1. ZrTi2N3 (space group P-3m1), P-3m1 order with 17% unlike pairs: vdW-DF-cx formation energy per atom -2.2 eV per atom
2. V4Cr2Co3O18 (space group P-1): PBE+U formation energy per atom -1.9 eV per atom
3. BaSrTi2S6 (space group P-6m2): PBE formation energy per atom -1.6 eV per atom
4. HfC (space group P63mc): PET-OMAD-S (machine-learned potential) formation energy per atom -0.3 eV per atom; vs observed: HfC (B1, Fm-3m): formation enthalpy = -230.3 kJ/mol (298 K)
5. monoclinic AuNi3Sn4 (space group P2/m, monoclinic): LAK (remark: doubtful: it includes the strain energy of another functional's geometry) formation energy per atom 0.0 eV per atom
6. TaNb2N3 (space group P-6m2): LDA formation energy per atom -1.6 eV per atom
7. orthorhombic Hf3SnO8 (space group Cmmm, orthorhombic): PBE formation energy per atom -2.9 eV per atom
8. tetragonal RbMg2AsSe (space group I-4m2, tetragonal): PET-OMAD-S+D3(BJ) (machine-learned potential) formation energy per atom -0.7 eV per atom
9. tetragonal Ba3Zr2Te7 (space group I4/mmm, tetragonal): PET-MAD-S 1.6 (machine-learned potential) formation energy per atom -1.5 eV per atom
10. cubic RuSi (space group Fm-3m, cubic): r2SCAN formation energy per atom 0.1 eV per atom; vs observed: RuSi (phase not stated): formation enthalpy = -67 kJ/mol, or -0.347 eV/atom (298 K)
11. hexagonal LiRu3Si2 (space group P6/mmm, hexagonal): PBEsol formation energy per atom 0.0 eV per atom
12. trigonal CSi5 (space group P3m1, trigonal): rSCAN (remark: doubtful: it includes the strain energy of another functional's geometry) formation energy per atom 0.3 eV per atom
13. defect chalcopyrite ZnIn2Te4: SevenNet-l3i5+D3(BJ) (machine-learned potential) formation energy per atom -0.3 eV per atom
14. tetragonal Ce2InO2 (space group I4/mmm, tetragonal): SevenNet-0 (machine-learned potential) formation energy per atom -2.5 eV per atom
15. Ti3ReS4Se4 (space group P-6m2): PBE+D3(BJ) formation energy per atom -0.9 eV per atom
16. trigonal GaIn5P3As3 (space group P3m1, trigonal): PBEsol formation energy per atom -0.2 eV per atom